Calculated properties

Nb4CuSi(221) surface (space group P4/mcc, tetragonal) by r2SCAN meta-GGA -> surface energy per unit area 2.50 J/m²
Ho2Nb3Si4(011) surface (space group Pnma, orthorhombic) by r2SCAN meta-GGA -> surface energy per unit area 2.07 J/m²
BaGe2O5 (space group Cmce) by HSE06 with spin-orbit coupling where it matters, at 300 K -> n-type DOS effective mass md* at the HSE06 level 0.33 m_e
ThTa2O7 (space group Cmcm, orthorhombic) by r2SCAN meta-GGA -> density 9.68 g/cm³, ΔE vs. competing phases 107 meV/atom, crystal binding energy relative to isolated atoms 7.51 eV atom⁻¹